α-cristobalite SiO2(101) with 4.9 single silanols per nm², reaction O-Al(OH)(OiPr)* + H2O → O-Al(OH)2* + iPrOH (co-reactant's ligand exchange; following O-H* + AlMe2(OiPr) → O-AlMe(OiPr)* + CH4 and then O-AlMe(OiPr)* + H2O → O-Al(OH)(OiPr)* + CH4; the grafted Al is bonded to one O and one OH of the surface), 1.63 nm² cell by transition-state theory on rev-vdW-DF2//r²SCAN+rVV10 (remark: r2SCAN+rVV10 missed its lab check on barriers; the products lie above the transition state) → log_10 k(100 °C) for barrier crossing by the adsorbed reactant (k in s⁻¹) 10.0, log_10 k(200 °C) for barrier crossing by the adsorbed reactant (k in s⁻¹) 10.6, log_10 k(300 °C) for barrier crossing by the adsorbed reactant (k in s⁻¹) 10.9, log_10 k(400 °C) for barrier crossing by the adsorbed reactant (k in s⁻¹) 11.2
β-Si3N4(0001) with 6.0 NH2 and 6.0 NH per nm², etch step (*N)2(*NH)SiH + HF(g) + H2O(g) → (*N)2(*NH)SiF + H2(g) + H2O(g) (HF replacing H, with H2O as the proton's relay), 1.50 nm² cell by transition-state theory on r²SCAN+rVV10 (remark: this method missed its lab check on barriers; a higher saddle may lie on the way) → log10 of the forward rate constant (s⁻¹) at 25 °C, starting from the adsorbed reactant -20.5, log10 of the forward rate constant (s⁻¹) at 250 °C, starting from the adsorbed reactant -6.2, log10 of the forward rate constant (s⁻¹) at 600 °C, starting from the adsorbed reactant 1.4